MgZn₂STeSe in C2, #5 by optB88-vdW (remark: doubtful: it includes the strain energy of another functional's geometry) => formation energy referenced to the Imm2 phases of MgZn₂SSe₂ and MgZn₂STe₂ 6.944 meV/atom
MnAl in Pm3̄m, #221, (111) plane strained biaxially by +2% by hybrid DFT (HSE06) (remark: without LO-TO splitting) => highest Γ-point phonon frequency 287 cm-1
BaSrSi in F-43m by AM05 (remark: doubtful: the gap is so narrow that the bands may be crossed or inverted) => calculated electronic band gap 0.1 eV
Ta₂PtGa₃ in R3̄m, #166 by DFT (LDA) (remark: doubtful: it includes the strain energy of another functional's geometry) => E_f -0.4 eV atom⁻¹
In₂GaP₃ in I4̄m2, #119, P = 4 GPa by DFT (PBEsol) => calculated smallest direct gap 1.027 eV
Sb₄AlN₅ in I4̄m2, #119 by vdW-DF2 => N(E) within ~0.2 eV of EF 0.374 states/eV per atom
Pt₇Au in Fm3̄m, #225 by LAK (remark: doubtful: it includes the strain energy of another functional's geometry) => E_f 0.1 eV atom⁻¹
YZr₂N₃ in P3̄m1, #164 by vdW-DF2 => N(E) within ~0.2 eV of EF 0.306 states/eV per atom, shear modulus (VRH average) 127.4 GPa, Hill-averaged Young's modulus 313.8 GPa, elastic modulus C11 355.7 GPa, elastic modulus C12 107.6 GPa, elastic modulus C13 116.6 GPa
B2 RuAl in Pm3̄m, #221 by TM => N(E) within ~0.2 eV of EF 0.789 states/eV per atom, mean magnitude of the group velocity on the Fermi surface 5.595 10⁵ m/s
B₂Sc₃N₅ in R3m, #160 by DFT (r2SCAN) => harmonic average of the effective mass of holes over crystal directions 6.266 m_e
MgZn₇S₂O₆ in P3m1, #156 by SevenNet-l3i5 (machine-learned potential) => θD from elastic constants 368.0 K
CaPtGeSi₂ in I4mm, #107 by hybrid DFT (HSE06) => K0 106 GPa
GaAl₅NAs₅ in P3m1, #156 by DFT (PBEsol) (remark: without LO-TO splitting) => highest Γ-point phonon frequency 700 cm-1
Ca₃SeC₃ in Cmmm, #65 by hybrid DFT (HSE06) => a-axis length 5.550 Å, lattice parameter b 10.85 Å, lattice parameter c 4.900 Å, theoretical density 2.648 g cm⁻³, average nearest-neighbor distance ⟨dNN⟩ 1.997 Å, shortest Se–neighbor distance in the first coordination shell 2.775 Å
Mn₂Au₃Cu in P4/mmm, #123 by DFT (r2SCAN) => volume 16 Å³/atom
Zr₂PdSb₃ in P4̄m2, #115 by hybrid DFT (HSE06) => lowest zone-centre optic mode frequency (negative when imaginary) 56.96 cm-1